Crystal	Symmetry	Case	Theory	Remark	Directionally averaged hole effective mass (harmonic mean) [m_e]
IGZO (InGaZnO4)	R3m	+1.5% biaxial strain in the (10-10) plane, other dimensions held	GGA-PBEsol	doubtful	0.994